formula  symmetry  case  functional  result  measured
perovskite CaCoH<sub>3</sub>  -  -  r2SCAN  maximum local magnetic moment 1.41 Bohr magnetons; saturation magnetization 0.00 T; magnetic energy difference ΔE = E<sub>other</sub> − E<sub>FM</sub> (lowest-energy other order) -329 meV per magnetic atom  -
MgCr(BO3)2  R-3  -  PBE  ρ<sub>calc</sub> 3.56 g/cc; E<sub>coh</sub> 5.98 eV per atom; Fermi-level density of states 0.23 per eV per atom  -
Cs2SnI3Br3  Fmm2  -  r2SCAN+rVV10  theoretical bandgap 0.62 eV  Cs2SnI3Br3 (cubic, Fm-3m): band gap 1.43 eV
ZrMnSi  P4/nmm  -  r2SCAN+rVV10  heat of formation -0.74 eV per atom  -
monoclinic Li<sub>6</sub>Ni<sub>13</sub>O<sub>32</sub>Si<sub>6</sub>  C2/m, no. 12  -  r2SCAN+U  heat of formation -1.91 eV per atom  -
trigonal BaNbO<sub>6</sub>Ta  P312, no. 149  -  r2SCAN  net magnetic moment μ 0.00 μB/atom  -
monoclinic barium cerium molybdenum oxide (BaCeMo2O6)  P21  -  r2SCAN+U  heat of formation -2.76 eV per atom  -
VBO4  I-4  -  r2SCAN  volume 14.0 Å³ per atom  -
cubic Cd<sub>3</sub>Y  Fm-3m, no. 225  (110) surface plane  r2SCAN  E<sub>vac</sub> − E<sub>F</sub> 4.02 eV  -
cubic Au<sub>2</sub>InMg  Fm-3m, no. 225  -  r2SCAN  volume 18.6 Å³ per atom  -
CoRuMoO6  P42nm  -  r2SCAN+rVV10  theoretical bandgap 0.00 eV  -
orthorhombic Ge<sub>2</sub>Ho<sub>3</sub>Ni  Pnma, no. 62  -  r2SCAN  volume 21.7 Å³ per atom  -
tetragonal Cl<sub>6</sub>Cs<sub>2</sub>LiPt  P4/mmm, no. 123  -  r2SCAN+rVV10  heat of formation -1.69 eV per atom  -
tetragonal COs<sub>3</sub>Zr<sub>5</sub>  P4/mmm, no. 123  -  r2SCAN  heat of formation -0.62 eV per atom  -
rhombohedral MgN<sub>2</sub>Zr  R-3m, no. 166  -  r2SCAN  theoretical direct gap E<sub>g</sub>^dir 2.48 eV  -
orthorhombic Cl<sub>2</sub>Li<sub>5</sub>N  Immm, no. 71  -  r2SCAN  r2SCAN electronic dielectric constant 3.19  -